DFT results

Crystal  Case  Functional  Remark  Average length of the stretching bonds [angstrom]  k_∥ (Cartesian, interatomic, along the bond) [eV/Å²]  Relative contribution of the named vibration to the band [%]
amorphous SiO2 with a surface OH density of 4.1 nm⁻²  band of the C-C stretch of CH bonded to two C and Hf (one mode per cell) at the reacting site before the step O-H* + (O)2Hf(C5H5)(NMe2)* → (O)3Hf(C5H5)* + HNMe2 (earlier: HfCp(NMe2)3 binds at O-H and loses NMe2 as HNMe2, then the grafted group loses NMe2 as HNMe2 to another O-H), 1.5 nm² cell  r2SCAN+rVV10  one small patch, and a learned potential made the glass  1.416  29.0  67